CH3CH2OH* → CH3CHOH* + H* on Cp-precovered Ir(111) (1.9 Cp/nm²), surface cell area 1.61 nm² by optB88-vdW//rev-vdW-DF2 (remark: not checked against measurements; the layer has a lower arrangement that the search missed) -> reaction energy with each species adsorbed separately -0.16 eV
the reaction Rh(Cp)* + O* → Rh* + cyclo[CH(O)CHCHCHCH]* on Rh(100) by optB88-vdW//rev-vdW-DF2 (remark: this method puts whole depositions too far uphill) -> reaction energy with each species adsorbed separately 0.39 eV